compound & system & method & remark & result \\
\hline
the reactant complex of the gas-phase oxidative addition Ni(PF3)3 + H2O → NiH(OH)(PF3)3 & singlet & PW6B95-D3(BJ)//ωB97X-D3(BJ) & not checked against measurements & enthalpy at 298 K relative to the separated reactants -40.5 kJ/mol \\
two-atom system of uncharged Cu and Kr in free space & lowest electronic state found, classical scattering, repulsive part of the potential, vs. center-of-mass energy & scalar-relativistic LDA & not checked against measurements & momentum-transfer cross section (at 100 eV) 3.75 Å²; momentum-transfer cross section (at 300 eV) 2.36 Å²; momentum-transfer cross section (at 1000 eV) 1.34 Å²; momentum-transfer cross section (at 3000 eV) 0.691 Å² \\
gas-phase dissociative electron attachment e⁻ + Al(O)Me → AlO + CH3⁻ & - & r2SCAN-D4//ωB97X-D3(BJ) & not checked against measurements & thermochemical threshold energy at 0 K 2.99 eV \\
elementary step Mo(NH)(OH)Cl* → Mo(OH)Cl* + NH* on the Mo/N termination of β-Mo$_2$N(001) & - & rev-vdW-DF2 & this method puts whole depositions too far uphill & reaction energy (each species adsorbed separately) -0.01 eV \\
quartz-type GeO$_2$ & interstitial silicon (Si$_{i}$), each chemical potential set to the energy per atom of the pure element & rev-vdW-DF2 with HSE06 band edges & a lower state may be missing; the guest may have taken a host atom's site; not checked against measurements & formation energy with Fermi level in mid gap -2.25 eV; most stable charge with Fermi level in mid gap 2 e \\
amorphous 2:1:2 indium-gallium-zinc oxide & H atom (neighbours Zn at 1.70 Å (which has 4 O); nearest O at 2.32 and 2.50 Å) with the most spin in its sphere at interstitial H (charge 0; as H on metal; nearest metals Zn at 1.7 Å, Zn at 2.8 Å, Ga at 2.9 Å, In at 3.2 Å and In at 3.3 Å) & r2SCAN & a learned potential made the glass; the structure isn't a minimum in HSE06; this form is never the stable one in HSE06 & isotropic ¹H hyperfine coupling 983 MHz; principal ¹H hyperfine value (smallest in size) 982 MHz; principal ¹H hyperfine value (middle in size) 983 MHz; principal ¹H hyperfine value (largest in size) 985 MHz \\
free-standing (112) slab of tetragonal (P42/nmc) HfO$_2$ with 8 cation layers & reference cell for hkl: 3.6 × 3.6 × 5.2 Å, adsorbate loading per face: 1 HCl per 36 Å² & r2SCAN+rVV10 & not checked against measurements; it may have no barrier to the lower form; sensitive to the arrangement of H; only metastable; the k-mesh can miss a band edge & electron affinity (from the bulk band edge, mean of both faces) 3.69 eV \\
amorphous 3:1:2 indium-gallium-zinc oxide & O atom (bonded to 2 In and 2 Zn; 3.73 Å from the defect) at interstitial H (charge -1; as H on metal; nearest metals In at 1.7 Å, Ga at 1.9 Å, Zn at 2.9 Å, Ga at 3.0 Å and Ga at 3.2 Å) & LAK on r2SCAN geometries & such values missed their lab check; a learned potential made the glass; usually not the lowest form at this charge; the sign means little, as η is near 1 & quadrupole coupling C_Q of ¹⁷O 1.82 MHz \\
gaseous InMe2(NHMe)⁻ & doublet, anion of: dimethyl(methylamido)indium & ωB97X-D3(BJ) & - & In-C distance (center to ligand) 2.219 Å; In-N distance 2.139 Å; C-In-C angle 113 degrees; C-In-N angle 105 degrees \\
reaction Al(C2H5)* → Al* + C2H5* on Al-terminated RuAl(100) & - & r2SCAN+rVV10//rev-vdW-DF2 & the same calculation in rev-vdW-DF2 missed its lab check & activation barrier from the adsorbed reactant 0.36 eV \\
gaseous Fe(CO)3(OH2) & name: aquatricarbonyliron & ωB97X-D3(BJ) & - & zero-point energy 1.316 eV \\
an O vacancy near the interface of monoclinic HfO2(001) on amorphous SiO2 & 0.5 Å into the monoclinic HfO2 from interface 2 & HISS & one site in one model; shallow levels aren't counted; includes a wider rearrangement of the stack & stable charge with the Fermi level at the VBM of monoclinic HfO2 2 e; stable charge with the Fermi level at the CBM of monoclinic HfO2 -2 e \\
aqueous [ZnF2(OH)(H2O)]⁻ & tetrahedral, singlet & ωB97M-V/SMD//B3LYP-D4 with no outer waters & - & HOMO energy -10.133 eV; LUMO energy (may be a diffuse state) 0.792 eV; continuum solvation energy -341.6 kJ/mol; dipole moment (about the center of mass) 9.19 D \\
the gas-phase ligand exchange Rh(hfac)(CO)2 + AlH3 → RhH(CO)2 + AlH2(hfac) & hfac: hexafluoroacetylacetonate & transition-state theory with Eckart tunneling on ωB97M-V//ωB97X-D3(BJ) & not checked against measurements; in ωB97M-V at 300 °C it's limited by collisions, so only an upper bound; overstated, as the saddle lies below the reactants; the pair may be trapped as a complex & log10 of the reaction probability per collision (100 °C, high-pressure limit) 0.0; log10 of the reaction probability per collision (200 °C, high-pressure limit) 0.0; log10 of the reaction probability per collision (300 °C, high-pressure limit) 0.0; log10 of the reaction probability per collision (400 °C, high-pressure limit) 0.0 \\
amorphous Ga$_2$O$_3$ & Ga atom (bonded to 5 O; 3.57 Å from the defect) at interstitial H (charge -1; as H on metal; nearest metals Ga at 1.6 Å, Ga at 1.9 Å, Ga at 2.8 Å, Ga at 2.9 Å and Ga at 2.9 Å) & HSE06 on r2SCAN geometries & such values missed their lab check; a learned potential made the glass; usually not the lowest form at this charge; the sign means little, as η is near 1 & quadrupole coupling C_Q of ⁷¹Ga 17.3 MHz \\
H_i in low-density a-InGaZnO$_4$ (ρ = 5.24 g/cm³) & average over 3 sites with 1 In and 2 Zn in the first cation shell of the hydroxyl O & HSE06 & a learned potential made the glass; not checked against measurements & lowest single-hop barrier (charge +1, the proton moves to another O) 0.65 eV \\